At the r2SCAN level, the (101) surface of Nb7Mo2O9 [P4/mmm] shows an E_surf of 2.01 J m⁻². According to r2SCAN, the (20-21) surface of TiTaN2 [P63/mmc] has an E_surf of 2.16 J m⁻². According to r2SCAN, a BaSrCaH4Cl2(103) slab [P4/nmm] has an E_surf of 0.40 J m⁻². At the r2SCAN level, a Rh3Ge2(01-12) slab [P-3m1] shows an E_surf of 1.64 J m⁻². At the r2SCAN+U level, the (10-17) surface of W2O3 [R-3c] (remark: may be polar) shows an E_surf of 1.89 J m⁻². At the r2SCAN level, a W2Tc3(110) slab [P4_2/mnm] shows an E_surf of 3.10 J m⁻². At the r2SCAN level, a Zr2TiSi2(221) slab [P4/mbm] shows an E_surf of 2.11 J m⁻². At the r2SCAN level, the (110) surface of Al3BN4 [I-42m] shows an E_surf of 2.08 J m⁻². According to r2SCAN+rVV10, the (111) surface of K2TiS3 [Cmcm] has an E_surf of 0.35 J m⁻². According to r2SCAN, a Bi3SeBr7(11-22) slab [P3m1] (remark: perhaps lowered by a distortion) has an E_surf of 0.15 J m⁻². At the r2SCAN level, a Ti2Pd5(201) slab [C2/c] shows an E_surf of 1.73 J m⁻². At the r2SCAN level, an AlHfF7(100) slab [P2_1/c] shows an E_surf of 0.73 J m⁻². According to r2SCAN, a Mg2Pd6B(110) slab [Fm-3m] has an E_surf of 1.66 J m⁻². According to r2SCAN, an ordered Mg2.875Hg0.125N2(1-10) slab [P1] has an E_surf of 1.53 J m⁻². According to r2SCAN, a (111)-oriented surface of CaBiO(PO4) [P2_1/c] has an E_surf of 0.69 J m⁻². At the PBEsol level, a BaSrSn(001) slab [Pnma] shows an E_surf of 0.53 J m⁻².